Computed values

Formula	Space group	Case	Functional	Remark	Change in zinc 2p binding energy from its perfect-crystal value [eV]	Initial-state term of ΔEB(Zn 2p) (defective minus perfect crystal) [eV]	Final-state contribution to the Zn 2p core-level shift relative to the perfect crystal [eV]
Ga1 In1 O4 Zn1	#10	substitutional Se on the O site (SeO), Ga and Zn ordered in rows, charge +2, on the O site with 2 Ga at 1.90 Å and 2 Zn at 1.99 to 2.34 Å, atom: Zn with 3 O at 1.84 to 2.01 Å and 1 Se at 2.32 Å, 2.3 Å from the defect	r2SCAN ΔSCF	such values missed their lab check, which had only other elements	1.22	1.87	-0.65